DFT results

Crystal & Symmetry & Method & Result \\
\hline
tetragonal Ag$_{2}$CuAl$_{9}$ & P4/mmm, #123 & EAM (force field) & elastic constant C$_{44}$ 37.30 GPa; ν$_{VRH}$ 0.357; longitudinal wave velocity of the polycrystalline aggregate 5.650 km s⁻¹; polycrystalline transverse sound velocity 2.664 km s⁻¹; Θ$_{D}$ (elastic) 351.9 K \\
hexagonal Nb$_{2}$BAs & P6$_{3}$/mmc, #194 & MACE-MPA-0 (machine-learned potential) & elastic constant C$_{44}$ 142.4 GPa; ν$_{VRH}$ 0.277; longitudinal wave velocity of the polycrystalline aggregate 6.735 km s⁻¹; polycrystalline transverse sound velocity 3.744 km s⁻¹; Θ$_{D}$ (elastic) 505.4 K \\
tetragonal Ti$_{7}$Cu$_{3}$Al$_{4}$ & P4mm, #99 & EAM (force field) & elastic constant C$_{44}$ 42.30 GPa \\
tetragonal CuCo$_{7}$ & P4/mmm, #123 & MACE-MPA-0 (machine-learned potential) & elastic constant C$_{44}$ 134.1 GPa; ν$_{VRH}$ 0.289; longitudinal wave velocity of the polycrystalline aggregate 5.935 km s⁻¹; polycrystalline transverse sound velocity 3.232 km s⁻¹; Θ$_{D}$ (elastic) 482.0 K \\